Calculated properties

Al4NSb3 [I-42m] by DFT (PBEsol) -> density of states within about 0.2 eV of the Fermi level 0.090 states/eV per atom
VMo [Pm-3m] by LAK -> density of states within about 0.2 eV of the Fermi level 0.833 states/eV per atom, mean Fermi velocity 5.632 10⁵ m/s, Drude plasma energy (mean over directions) 7.421 eV, resistivity times mean free path, ρλ (mean over directions) 6.525 10⁻¹⁶ Ω m²
Pd2Ag2Zn [I4/mmm] by SCAN -> density of states within about 0.2 eV of the Fermi level 0.235 states/eV per atom
RuPt [R-3m] by r2SCAN meta-GGA -> density of states within about 0.2 eV of the Fermi level 0.910 states/eV per atom, mean Fermi velocity 5.614 10⁵ m/s